Simulation summary

Co11Si28 (R-3m) by DFT-r2SCAN => magnetic moment 0.00 Bohr magnetons per atom